Simulation summary

At the DFT-PBEsol level, LiCuGa₂SeS₃ (Cm) shows a formation enthalpy of -0.78 eV atom⁻¹. At the r2SCAN+D3(BJ) level, Al2BP2As (I-4m2) (remark: doubtful: it includes the strain energy of another functional's geometry) shows a formation enthalpy of -0.34 eV atom⁻¹.